Compound, System, Method, Remark, Result
O vacancy near the SiO₂/4H-SiC(112̄0) interface, "4.9 Å into the amorphous SiO2 from interface 1, at a site bonded to 2 Si", r2SCAN meta-GGA, one site in one model; not converged with the cell's size; the same calculation in HSE06 missed its lab check, effective correlation energy U for defect charge q = +1 -1.48 eV
nitrogen substituting for oxygen in amorphous InGaZnO₄ generated with a cooling rate of 270 K/ps, "at an O site originally bonded to Zn at 1.87 Å, Zn at 1.98 Å, In at 2.08 Å, In at 2.22 Å", HSE06 hybrid DFT, "a learned potential made the glass; not checked against measurements, and a related check on crystals missed; a single hole may be bound too weakly; one site in one model; includes a lasting rearrangement of the glass", effective electron–electron correlation energy U -0.60 eV